Simulation summary

When tetragonal CaBa2S2I2 (I4/mmm, #139) is calculated with r2SCAN+rVV10, the formation enthalpy is -2.3 eV per atom. We ran r²SCAN on orthorhombic W14TaTi (Cmmm, #65) and found that its formation enthalpy is -0.1 eV per atom. We ran r²SCAN on tetragonal PtIrMg2 (P4/mmm, #123) and found that its formation enthalpy is -0.6 eV per atom. We ran r²SCAN on Ca3Ag8Zn (R3m) and found that its formation enthalpy is -0.2 eV per atom. When rhombohedral Np3PtRb2O12 (R-3m, #166) is calculated with r²SCAN, the formation enthalpy is -2.5 eV per atom. We ran r²SCAN on orthorhombic CaLiP (Pnma, #62) and found that its formation enthalpy is -1.2 eV per atom. When tetragonal Ta4SiB (P4/mcc, #124) is calculated with r²SCAN, the formation enthalpy is -0.6 eV per atom. We ran r2SCAN+rVV10 on triclinic C14H20CuN4O12Zn (P-1, #2) and found that its formation enthalpy is -0.6 eV per atom. We ran r2SCAN+U on MgZnMnSiO6 (Cmce) and found that its formation enthalpy is -2.4 eV per atom. When triclinic Er(ClO4)3·H2O (P-1, #2) is calculated with r²SCAN, the formation enthalpy is -0.7 eV per atom. We ran r²SCAN on Pd8SnSi2 (C2/m) and found that its formation enthalpy is -0.6 eV per atom. We ran r²SCAN on hexagonal Pd6CaSb4 (P-6m2, #187) and found that its formation enthalpy is -0.6 eV per atom. When monoclinic C6H10O5 (C2, #5) is calculated with r2SCAN+rVV10, the formation enthalpy is -0.6 eV per atom. We ran r²SCAN on IrZn6 (Cmmm) and found that its formation enthalpy is -0.2 eV per atom. When CaRu4Ge6 (I-42m) is calculated with r²SCAN, the formation enthalpy is -0.3 eV per atom. We ran r2SCAN+rVV10 on monoclinic Bi2Sc4AsTe (P2/m, #10) and found that its formation enthalpy is -1.2 eV per atom.